DFT results

With rVV10, we obtain for zinc-blende beryllium sulfide in F4̄3m, #216 an energy difference ΔE with respect to the wurtzite phase of -8.27 meV per atom.

Calculations on wurtzite CdO in P63mc (started as Cmc21) with RPA@r2SCAN yield an energy difference ΔE with respect to the wurtzite phase of -0.070 meV per atom.

Calculations on BeTe (beryllium telluride) in F4̄3m, #216 with DFT (PBEsol) yield an energy difference ΔE with respect to the wurtzite phase of -4.11 meV per atom.

With HSE06 hybrid DFT, we obtain for zinc-blende gallium nitride in F4̄3m, #216 (remark: doubtful: it includes the strain energy of another functional's geometry) an energy difference ΔE with respect to the wurtzite phase of 8.85 meV per atom.